Computed values

DFT-PBEsol predicts that neutral Nb_Ti (site 3 of 3) in Zr2Ti3NbN6 in P3m1, no. 156 (vs. pure elements, 48 atoms/cell) has an E_f of 1.30 eV.
DFT (LDA) gives neutral V_As (site 5 of 8) in Ga3Al5As8 in Pm, no. 6 (vs. pure elements, 64 atoms/cell) (remark: doubtful: it includes the strain energy of another functional's geometry) an E_f of 4.09 eV.
SevenNet-l3i5 (machine-learned potential) gives neutral H_i in Hf2Zr3Sb3 in P63/mcm, no. 193 (vs. pure elements, 32 atoms/cell) an E_f of -0.49 eV.
PET-MAD-S 1.6 (machine-learned potential) predicts that neutral V_Nb (site 4 of 4) in Nb7Mo in P4/mmm, no. 123 (32-atom cell, Mo-rich growth conditions) has an E_f of 3.58 eV.
DFT-PBEsol predicts that neutral V_Y in Mg3Y3PdAuCu in P3, no. 143 (vs. pure elements, 27 atoms/cell) has an E_f of 2.66 eV.
DFT-PBEsol gives neutral V_N in La2RhNiB2N2 in P-4m2, no. 115 (vs. pure elements, 32 atoms/cell) an E_f of 3.20 eV.
DFT (r2SCAN) predicts that neutral Al_Sb in Ga3AlAs2Sb2 in C2, no. 5 (vs. pure elements, 48 atoms/cell) (remark: doubtful) has an E_f of 2.03 eV.
WC predicts that a neutral Ga vacancy (site 2 of 2) in InGaSb2 in C222 (36-atom cell, from the pure elements) (remark: doubtful: it includes the strain energy of another functional's geometry) has an E_f of 0.75 eV.
PET-OMat-S (machine-learned potential) predicts that neutral V_In (site 2 of 3) in In3AlN4 in Pmn21, no. 31 (vs. pure elements, 32 atoms/cell) has an E_f of 5.69 eV.
DFT (r2SCAN) gives neutral V_O (site 6 of 6) in ScZn3AlO6 in R3m, no. 160 (vs. pure elements, 33 atoms/cell) an E_f of 5.91 eV.
PET-OMat-S (machine-learned potential) gives neutral V_C (next to 1 C) in disilicon carbide in P2/m, no. 10 (24-atom cell, Si-rich growth conditions) an E_f of 2.86 eV.
hybrid DFT (HSE06) predicts that a neutral Te-on-Ti antisite in Ti3Te in Pm-3n (32-atom cell, Ti-rich) (remark: doubtful: it includes the strain energy of another functional's geometry) has an E_f of 1.32 eV.
hybrid DFT (HSE06) predicts that neutral Ag_Sr in SrYAgSe3 in P21/m, no. 11 (vs. pure elements, 24 atoms/cell) (remark: doubtful: it includes the strain energy of another functional's geometry) has an E_f of 5.23 eV.
hybrid DFT (HSE06) gives neutral V_Mg in MgMn2Te4 in I41/amd, no. 141 (vs. pure elements, 28 atoms/cell) (remark: doubtful: it includes the strain energy of another functional's geometry) an E_f of 2.46 eV.
DFT (r2SCAN) gives neutral O_i in Y5Ni2Te in Fmmm, no. 69 (vs. pure elements, 32 atoms/cell) an E_f of -5.31 eV.
PET-OMat-S (machine-learned potential) predicts that neutral v_Al (14-fold site) in V2Al3 in C2/m, no. 12 (30-atom cell, V-rich growth conditions) has an E_f of 2.04 eV.
DFT (r2SCAN) predicts that neutral V_N (next to 3 Ge and 1 Si) in ZrGe4SiN8 in R3m, no. 160 (vs. pure elements, 28 atoms/cell) has an E_f of 3.45 eV.
MACE-MPA-0 (machine-learned potential) predicts that neutral antisite vanadium on the Zn sublattice (next to 2 Cu, 2 V and 8 Zn) in VCuZn6 in P4/mmm, no. 123 (vs. pure elements, 32 atoms/cell) (remark: doubtful: it relaxed to a cell whose proportions differ from the given one's by over 8%) has an E_f of 0.43 eV.
hybrid DFT (HSE06) predicts that a neutral Pd vacancy in MoPd2 in I4/mmm (27-atom cell, Pd-rich) (remark: doubtful: it includes the strain energy of another functional's geometry) has an E_f of 2.33 eV.
optPBE-vdW gives neutral Pd_Zn (14-fold site) in Pd4Zn2GaSn in P4/mmm, no. 123 (vs. pure elements, 32 atoms/cell) an E_f of -0.48 eV.
TM gives a neutral Te interstitial in Cd4SSe2Te in Amm2 (32-atom cell, from the pure elements) (remark: doubtful: it includes the strain energy of another functional's geometry) an E_f of 1.31 eV.
GAM gives a neutral Ba vacancy in BaCaZnTe3 in Cmcm (36-atom cell, from the pure elements) (remark: doubtful: it includes the strain energy of another functional's geometry) an E_f of 4.13 eV.
WC predicts that neutral V_O (next to 2 Al, 1 Ga and 1 Mg) in MgZnGa2Al2O8 in Imm2, no. 44 (vs. pure elements, 28 atoms/cell) (remark: doubtful: it includes the strain energy of another functional's geometry) has an E_f of 6.01 eV.
DFT-PBEsol predicts that neutral V_Ta (17-fold site) in Ta5Si3N in P63/mcm, no. 193 (vs. pure elements, 36 atoms/cell) has an E_f of 2.52 eV.